DFT results

| Compound | Space group | System | Method | Remark | E_f [eV] |
|---|---|---|---|---|---|
| Hf3ZrO8 | P2/m | neutral O vacancy (site 4 of 4), 24-atom cell, from the pure elements | RPBE | doubtful: it includes the strain energy of another functional's geometry | 6.60 |
| ordered WSe0.5Te1.5 | P3m1, no. 156 | neutral tellurium-on-selenium antisite defect (TeSe), 24-atom host supercell, chemical potentials taken from the elemental phases | PET-OMat-S (machine-learned potential) | doubtful: it includes the strain energy of another functional's geometry | 0.66 |
| BaCl2 | Pnma | neutral Ba vacancy, 24-atom cell, Cl-rich | PBE+D3 | doubtful: it includes the strain energy of another functional's geometry | 0.66 |
| BaNa2S2 | P-3m1, no. 164 | neutral vacant sodium site (VNa), 30-atom host supercell, chemical potentials taken from the elemental phases | GGA-PBE | doubtful: it includes the strain energy of another functional's geometry | 2.86 |
| C15 LaRu2 | Fd-3m, no. 227 | neutral ruthenium-on-lanthanum antisite defect (RuLa), in the ruthenium-rich limit, using a cell of 24 atoms | r2SCAN+rVV10 | doubtful: it includes the strain energy of another functional's geometry | 2.13 |
| ordered Zr0.5Ti0.5Si2 | P2/c, no. 13 | neutral vacant silicon site (VSi) (next to 5 Si, 1 Ti and 4 Zr), 36-atom host supercell, chemical potentials taken from the elemental phases | GGA-PBEsol | - | 2.59 |
| ordered NbW0.5Mo0.5S4 | Pmm2, no. 25 | neutral molybdenum-on-sulfur antisite defect (MoS) (site 4 of 4), 24-atom host supercell, chemical potentials taken from the elemental phases | SevenNet-0 (machine-learned potential) | doubtful: it includes the strain energy of another functional's geometry | 2.66 |
| MgCd2Zn3O6 | Cm, no. 8 | neutral vacant oxygen site (VO) (site 1 of 6), 36-atom host supercell, chemical potentials taken from the elemental phases | PBE+D3(BJ) | doubtful: it includes the strain energy of another functional's geometry | 2.17 |
| hexagonal Laves phase CaMg2 | - | neutral vacant magnesium site (VMg) (6-fold site), in the magnesium-rich limit, using a cell of 36 atoms | DFT-LDA | doubtful: it includes the strain energy of another functional's geometry | 1.07 |
| CoCu | P-6m2, no. 187 | neutral vacant copper site (VCu), in the copper-rich limit, using a cell of 36 atoms | GGA-PBEsol | - | 1.27 |
| ordered Sn0.5Si0.5O2 | C2221, no. 20 | neutral hydrogen interstitial (H_i), 24-atom host supercell, chemical potentials taken from the elemental phases | PET-OMat-S (machine-learned potential) | - | 0.45 |
| Na2Mn2CS | P4mm, no. 99 | neutral native manganese interstitial (Mn_i), 24-atom host supercell, chemical potentials taken from the elemental phases | SevenNet-l3i5 (machine-learned potential) | doubtful: it relaxed to a cell whose proportions differ from the given one's by over 8% | 0.78 |
| Ge11Si | P3m1 | neutral Ge vacancy (site 4 of 11), 36-atom cell, Ge-rich | GGA-PBE | doubtful: it includes the strain energy of another functional's geometry | 1.65 |
| Ge2Si5 | Cm, no. 8 | neutral vacant silicon site (VSi) (site 3 of 10), in the silicon-rich limit, using a cell of 42 atoms | MACE-MPA-0 (machine-learned potential) | - | 2.57 |
| Cd2Hg3Se2Te3 | Cm | neutral F interstitial, 30-atom cell, from the pure elements | r²SCAN | doubtful: it includes the strain energy of another functional's geometry | -2.20 |
| Ag2CeYSe4 | C2/m, no. 12 | neutral vacant silver site (VAg), 32-atom host supercell, chemical potentials taken from the elemental phases | GGA-PBEsol | - | -0.85 |
| WMo2S3Se3 | Cm, no. 8 | neutral vacant molybdenum site (VMo) (next to 2 S and 4 Se), 27-atom host supercell, chemical potentials taken from the elemental phases | PBE+D3(BJ) | - | 6.01 |
| ScTaReZn | F-43m | neutral Zn-on-Sc antisite, 32-atom cell, from the pure elements | MACE-MPA-0 (machine-learned potential) | - | 1.08 |
| hcp Au | P63/mmc | neutral C interstitial, 36-atom cell, from the pure elements | GGA-PBE | - | 3.79 |
| LiMg2Pt | Fm-3m, no. 225 | neutral vacant platinum site (VPt), 32-atom host supercell, chemical potentials taken from the elemental phases | GGA-PBE | doubtful: it includes the strain energy of another functional's geometry | 2.88 |
| ordered In0.5Ga0.5As | P3m1, no. 156 | neutral arsenic-on-indium antisite defect (AsIn) (site 2 of 2), 32-atom host supercell, chemical potentials taken from the elemental phases | GGA-PBEsol | doubtful: it includes the strain energy of another functional's geometry | 1.38 |
| ordered Si2.5Ge0.5C2 | I-4, no. 82 | neutral germanium-on-silicon antisite defect (GeSi) (4-fold site), 40-atom host supercell, chemical potentials taken from the elemental phases | r²SCAN | - | 1.10 |
| Ti2TaAl5 | P4/mmm, no. 123 | neutral vacant aluminum site (VAl) (next to 8 Al and 4 Ti), 32-atom host supercell, chemical potentials taken from the elemental phases | PET-OMAD-S (machine-learned potential) | - | 1.76 |
| TiSiC2 | P3m1 | neutral C vacancy (site 3 of 6), 36-atom cell, from the pure elements | MACE-MPA-0 (machine-learned potential) | - | 2.70 |